{"compound": "cobalt platinum nitride (Co3PtN)", "space_group": "Pm-3m", "method": "DFT-LDA", "remark": "doubtful: it includes the strain energy of another functional's geometry", "formation energy [eV atom⁻¹]": -0.13}
{"compound": "ScHfMo4", "space_group": "F-43m", "system": "at 5 GPa", "method": "HSE", "remark": "without LO-TO splitting", "top zone-centre optical mode [1/cm]": 336}
{"compound": "Nb3Se2Te4", "space_group": "P3m1", "method": "rVV10", "remark": "without LO-TO splitting", "top zone-centre optical mode [1/cm]": 258}
{"compound": "KGaSe2", "space_group": "C2/c", "system": "+2.4% biaxial strain in the (001) plane", "method": "HSE", "calculated bandgap energy [eV]": 3.44}
{"compound": "Al2BSb3", "space_group": "I-4m2", "method": "HSE", "calculated direct band gap [eV]": 0.706}
{"compound": "W2N", "space_group": "P63/mmc", "method": "r²SCAN", "density of electronic states g(E) within roughly 0.2 eV on either side of the Fermi level [states/eV per atom]": 0.572, "Drude plasma energy ħω_p averaged over directions [eV]": 5.540, "basal-plane Drude plasma energy ħω_p [eV]": 5.406, "ω_p ∥ c [eV]": 5.797, "bulk resistivity × MFP, directional mean [10⁻¹⁶ Ω m²]": 8.589, "in-plane ρλ product [10⁻¹⁶ Ω m²]": 8.825}
{"compound": "intermetallic MgScPdNi", "space_group": "F-43m", "method": "PET-OMat-S (machine-learned potential)", "frequency of the lowest Γ-point optical mode (negative values denote imaginary frequencies) [1/cm]": 108.0}
{"compound": "vanadium zirconium platinum sulfide (VZrPtS6)", "space_group": "P3m1", "method": "DFT-LDA", "density of electronic states g(E) within roughly 0.2 eV on either side of the Fermi level [states/eV per atom]": 0.325, "spin polarization P close to the Fermi level [%]": 72.54, "maximum spin magnetic moment on a single atom [μ_B]": 1.071}
{"compound": "SnSr2O3Se", "space_group": "Ama2", "method": "MACE-MPA-0 (machine-learned potential)", "remark": "without LO-TO splitting", "top zone-centre optical mode [1/cm]": 593}
{"compound": "FePt5", "space_group": "Cmmm", "method": "SOGGA11", "net spin moment [μ_B/atom]": 0.75}
{"compound": "Cu2NiCoRu2Ti6", "space_group": "I4mm", "method": "PET-OMat-S (machine-learned potential)", "formation energy [eV atom⁻¹]": -0.39}
{"compound": "iridium nickel silicide (IrNiSi2)", "space_group": "Pmn2_1", "method": "HSE", "density of electronic states g(E) within roughly 0.2 eV on either side of the Fermi level [states/eV per atom]": 0.114}
{"compound": "ordered SnS1.5Se0.25Te0.25", "space_group": "R3m", "method": "GGA-PBEsol", "remark": "without LO-TO splitting", "top zone-centre optical mode [1/cm]": 299}
{"compound": "ordered Sn0.375Si0.125Ge0.5", "space_group": "Amm2", "system": "(100) in-plane biaxial strain of +0.5%", "method": "r²SCAN", "remark": "without LO-TO splitting", "top zone-centre optical mode [1/cm]": 340}
{"compound": "intermetallic NbNiPt", "space_group": "C2/c", "system": "(001) in-plane biaxial strain of +3%", "method": "r²SCAN", "a-axis lattice constant [Å]": 4.858, "unit cell dimension b [Å]": 8.431, "c lattice constant [Å]": 4.687, "crystal density [g cm⁻³]": 12.82, "average nearest-neighbour interatomic distance [Å]": 2.707, "shortest Pt–X distance (X in the first shell) [Å]": 2.717}
{"compound": "intermetallic MgAuZn2", "space_group": "P4/mmm", "method": "SevenNet-0 (machine-learned potential)", "compression modulus [GPa]": 72}